Calculated properties

Task: estimate the DFT (r2SCAN) result for an O atom (bonded to 2 Ga and 2 Zn; 2.34 Å from the defect) at an O vacancy (charge 0; the missing O was bonded to 1 Ga and 2 Zn; nearest metals Ga at 1.4 Å, Zn at 1.8 Å, Zn at 1.9 Å, Ga at 2.9 Å and Ga at 3.0 Å) in amorphous InGaZnO4 (cooled at 3 K/ps) (remark: not checked against measurements; a learned potential made the glass; with the core hole its sign may differ).
Answer: initial-state O 1s core-level shift (CLS) from the mean O binding energy in the defect-free film 0.87 eV and initial-state O 1s core-level shift (CLS) from the same atom's binding energy in the pristine structure 0.15 eV